Simulation summary

| Crystal | Space group | Method | Result |
|---|---|---|---|
| hexagonal La3MnGaS7 | P63 | r²SCAN | quadrupole coupling size (Mn) 4.04 MHz; highest NQR line (Mn) 1.21 MHz; field gradient Vzz (Ga) -1.19 ×10²¹ V/m²; field gradient's asymmetry (Ga) 0.00; quadrupole coupling size (Ga) 4.92 MHz; highest NQR line (Ga) 2.46 MHz |
| hexagonal Sc3PdPtIn3 | P-6 | r²SCAN | quadrupole coupling size (Pd) 167 MHz; highest NQR line (Pd) 50.0 MHz; field gradient Vzz (In) -10.3 ×10²¹ V/m²; field gradient's asymmetry (In) 0.51; quadrupole coupling size (In) 192 MHz; highest NQR line (In) 31.3 MHz |
| Tl3Bi2SbSe6 | C2/m | r2SCAN+rVV10 | quadrupole coupling size (Sb) 4.84 MHz; highest NQR line (Sb) 1.34 MHz |
| Li2CoAgH6 | P-3m1 | r²SCAN | quadrupole coupling size (H) 0.067 MHz; highest NQR line (H) 0.055 MHz |